First-principles data

* monoclinic NpScK$_{2}$S$_{4}$ in P2/m, no. 10: r2SCAN+rVV10 hull distance 22 meV atom⁻¹, cohesive energy of the solid 4.89 eV per atom, crystallographic density D$_{x}$ 4.08 g/cm³, formation energy E$_{f}$ calculated with spin–orbit coupling (SOC) -1.936 eV per atom
* PtTe2Br in C2/m: r2SCAN+rVV10 CIELAB lightness L* 77, a* value -3, b* value -9, chroma C* 9
* orthorhombic Zn$_{8}$Pt$_{2}$Pd in Immm, no. 71: r2SCAN reflectivity at 450 nm 50 %, reflectivity at 550 nm 68 %, reflectivity at 633 nm 75 %, reflectivity at 650 nm 75 %
* orthorhombic Ti$_{2}$ZrGe in Cmcm, no. 63: r2SCAN zirconium electric field gradient (V$_{zz}$) -4.82 ×10²¹ V/m², zirconium electric field gradient (EFG) asymmetry parameter 0.05, magnitude of C$_{Q}$(Zr) 20.5 MHz, frequency of the uppermost Zr NQR line 6.15 MHz, germanium electric field gradient (V$_{zz}$) -1.33 ×10²¹ V/m², germanium electric field gradient (EFG) asymmetry parameter 0.32
* Ruddlesden-Popper Fe$_{3}$Sr$_{4}$O$_{10}$: r2SCAN+U unscreened Drude ħω_p 2.59 eV, minimum principal-axis bare plasma energy ħω_p,min 0.57 eV, lowest-energy plasmon 4.12 eV, energy width of the transparent range above the plasmon 0.00 eV, α$_{s}$ (opaque sample) 68 %, visible light transmission (VLT) through a 10 nm film 67 %
* Ba2InPuO6 in P-1: HSE06 calculated bandgap energy 2.71 eV
* monoclinic SnURb$_{2}$S$_{4}$ in P2/m, no. 10: r2SCAN+rVV10 shifted to the HSE06 gap static refractive index n(0) 2.38, electronic part of the relative permittivity (ε$_{el}$) 5.67, n at 589 nm 2.62, long-wavelength refractive-index anisotropy 0.294, optical birefringence at 589 nm 0.503, E$_{onset}$ (direct absorption, α = 1/μm) 2.42 eV
* rhombohedral In$_{4}$CdSb$_{4}$Se in R3m, no. 160: r2SCAN+rVV10 formation energy per atom -0.29 eV per atom